Calculations on the 11 O atoms (those within 4 Å of the defect) at interstitial H (charge -1; as H on metal; nearest metals Zn at 1.7 Å, Zn at 1.7 Å, Zn at 2.9 Å, In at 2.9 Å and Zn at 3.1 Å) in amorphous In-Zn oxide (In:Zn = 1:3) with r2SCAN (remark: not checked against measurements; a learned potential made the glass; usually not the lowest form at this charge; without the cell's charged background, about 0.2 eV higher per unit of positive charge) yield a mean initial-state O 1s binding-energy shift (relative to the same atoms without the defect) of -0.13 eV.
With HSE06 on r2SCAN+rVV10 geometries, we obtain for the 180° domain wall on (11-20) in wurtzite LiI (the armchair inversion boundary, at -3% biaxial strain across the polar axis) (remark: not checked against measurements) a wall energy of 33.5 mJ/m² and a barrier for the whole wall to move one step of 36.9 mJ/m².
With r2SCAN, we obtain for an In atom (bonded to 6 O; 3.61 Å from the defect) at interstitial H (charge -1; as H on metal; nearest metals In at 1.8 Å, In at 2.2 Å, In at 2.8 Å, In at 3.4 Å and In at 3.5 Å) in In₂O₃ in the amorphous phase (remark: such values missed their lab check, which had only other elements; a learned potential made the glass; usually not the lowest form at this charge; the sign means little, as η is near 1) a quadrupole coupling C_Q of ¹¹⁵In of -180 MHz and a field-gradient asymmetry η of 0.90.
With HSE06 (partly with r2SCAN force constants) + T-matrix and Boltzmann transport, we obtain for Co substituting for Al in alpha-alumina (R3̄c) (defect charge q = 0, orientation-averaged) (remark: the same calculation in r2SCAN missed its lab check) a threshold defect concentration (lowering the lattice thermal conductivity at 300 K by 10%) of 1.8e+20 cm⁻³.
With rev-vdW-DF2 on r2SCAN+rVV10 geometries, we obtain for single Fe atom on freestanding graphene with a V3 defect (remark: the same calculation in r2SCAN+rVV10 missed its lab check) a binding energy (at its deepest site, against the free atom, positive if bound) of 6.28 eV and an energy relative to an adatom on the pristine sheet (at its deepest site) of -5.74 eV.
With transition-state theory on r2SCAN+rVV10, we obtain for one CH4 molecule in amorphous SiOC (9 at.% C, no H, modeled as Si₄₂C₁₀O₆₄) (in the ring of 12 Si, 1 C and 11 O forming one cell's limiting constriction, whose centre lies 2.7 Å from the nearest atom of the undistorted network, shortest contact 2.16 Å for H···O) (remark: not checked against measurements; the glass is a bond-switching model; uncertain by an order of magnitude or more; a real film may be far more permeable) a log10 of the permeability in mol/(m s Pa) (that cell's, dilute gas, 200 °C) of -15.1, a log10 of the permeability in mol/(m s Pa) (that cell's, dilute gas, 400 °C) of -14.8 and a log10 of the permeability in mol/(m s Pa) (that cell's, dilute gas, 900 °C) of -14.3.
Calculations on the gas-phase reaction AlH2(NHtBu) → AlH2(NH2) + Me2C=CH2 with transition-state theory on PBE0-D3(BJ) (remark: not checked against measurements) yield a log10 of the high-pressure rate constant in s⁻¹ (200 °C) of -19.7, a log10 of the high-pressure rate constant in s⁻¹ (300 °C) of -13.9 and a log10 of the high-pressure rate constant in s⁻¹ (400 °C) of -9.8.
Calculations on one Ne atom in sp²-bonded amorphous phase of BN (most stable site in a single supercell, center 3.01 Å from the nearest unperturbed host atom, shortest guest–host distance d(Ne–B) = 3.07 Å, static) with r2SCAN+rVV10 (remark: the glass is a bond-switching model; bonds of the glass change; counted from a lower form of the glass) yield a harmonic wavenumber of the guest with the glass held still (highest mode) of 90 cm-1, a harmonic wavenumber of the guest with the glass held still (2nd highest mode) of 60 cm-1 and a harmonic wavenumber of the guest with the glass held still (3rd highest mode) of 40 cm-1.
With LC-ωPBE-D3(BJ)/SMD//B3LYP-D4, we obtain for aqueous Si–N bond cleavage in Si(NH₂)₃-NHSiH₃ (Si3N4 cluster model) by H2O with the assistance of HF (3 additional explicit water molecules, 1 M etchant, associative mechanism) (remark: this method missed its lab check) a Gibbs energy of the reactant complex relative to the separated reactants (25 °C) of -7.3 kJ/mol, a Gibbs energy of the first transition state relative to the separated reactants (Si-O forms, 25 °C) of 24.4 kJ/mol, a Gibbs energy of the first intermediate relative to the separated reactants (adduct, 25 °C) of 17.3 kJ/mol, a Gibbs energy of the second intermediate relative to the separated reactants (adduct, 25 °C) of -8.9 kJ/mol, a Gibbs energy of the third transition state relative to the separated reactants (H transfer, 25 °C) of 10.0 kJ/mol and a Gibbs energy of the third intermediate relative to the separated reactants (adduct, 25 °C) of -28.8 kJ/mol.
With rev-vdW-DF2, we obtain for CHOH(a) → COH(a) + H(a) on RhAl(110)-Al/Rh a C-H distance in the transition state (breaking bond) of 1.42 Å, a magnitude of the transition state's imaginary frequency (rigid slab) of 510 cm-1, a net Bader charge on the adsorbate in the transition state of -0.28 e and a zero-point correction to the forward barrier of -0.14 eV.
Calculations on a Ga atom (bonded to 4 O; 2.58 Å from the defect) at interstitial H (charge -1; as a hydroxyl; nearest metals Zn at 2.5 Å, Ga at 2.6 Å, Zn at 2.6 Å, Ga at 2.8 Å and In at 2.8 Å) in amorphous InGaZnO4 (cooled at 270 K/ps) with LAK on r2SCAN geometries (remark: such values missed their lab check; a learned potential made the glass; it may ionize in a larger cell; metals trap two of the electrons, and in HSE06 such forms are almost never as stable as charge +1) yield a quadrupole coupling C_Q of ⁷¹Ga of -18.9 MHz.
Calculations on an O atom (neighbours Zn at 1.88 Å (which has 5 O), Ga at 1.89 Å (4 O), Zn at 1.92 Å (4 O); 2.42 Å from the defect) at interstitial H (charge -1; as H on metal; nearest metals Ga at 1.6 Å, Zn at 1.9 Å, Ga at 2.5 Å, Zn at 3.2 Å and Zn at 3.5 Å) in amorphous In-Ga-Zn oxide (In:Ga:Zn = 1:3:6) with r2SCAN (remark: not checked against measurements; a learned potential made the glass; usually not the lowest form at this charge; without the cell's charged background, about 0.2 eV higher per unit of positive charge; with the core hole its sign may differ) yield an initial-state O 1s binding-energy shift (relative to its element's mean in the defect-free film) of -0.80 eV and an initial-state O 1s binding-energy shift (relative to the same atom without the defect) of -1.14 eV.
Calculations on F⁻-induced Zr–O bond scission in the ZrO₂ model cluster ZrF₃-OZr(OH)₃ in water (3 extra explicit H2O, [etchant] = 1 M, incoming ligand coordinates to the metal first) with ωB97M-V/SMD//B3LYP-D4 (remark: this method missed its lab check; the change with temperature is unreliable; the metal has fewer neighbors than in many solids, so may react far more easily than its film; the metal may hold too few waters; ωB97M-V's barriers on metals are below measured ones; forms with a further bridge, which can be much lower, were left out) yield a Gibbs energy barrier at 80 °C (largest rise from the reactants or any minimum reached first) of 70.2 kJ/mol and a log10 of the Eyring rate per bond in s⁻¹ (80 °C, 1 mol/L of etchant) of 2.5.
With r2SCAN+rVV10//rev-vdW-DF2, we obtain for SiCl(ads) on CO-precovered Rh(111) with a CO areal density of 7.9 × 10^14 cm⁻² (1.01 nm² surface supercell) (remark: the same calculation in rev-vdW-DF2 missed its lab check on clean surfaces; the slab's lower magnetic state isn't used) a formation energy (against SiH4(g), HCl(g) and H2(g)) of -2.67 eV and a change in adsorption energy from the clean surface (positive if weaker) of 0.40 eV.
With rev-vdW-DF2, we obtain for conversion of one MoBr₄(g) with 2 CH₃CH(CH₃)OH(g) to Mo(s), releasing 2 CH₃C(CH₃)O(g) and 4 HBr(g) (remark: this method missed its lab check, putting depositions too far uphill) an electronic reaction energy of 2.29 eV, a reaction free energy with each gas at 1 bar (200 °C) of -0.24 eV, a reaction free energy with each gas at 1 bar (300 °C) of -0.66 eV and a reaction free energy with each gas at 1 bar (400 °C) of -1.08 eV.
Calculations on Sr adatom on free-standing graphene with a divacancy having 4 edge C atoms substituted by N with HSE06+rVV10 on r2SCAN+rVV10 geometries (remark: not checked against measurements; leaving the opening costs more) yield a barrier to pass through the sheet from where it lands of 3.81 eV.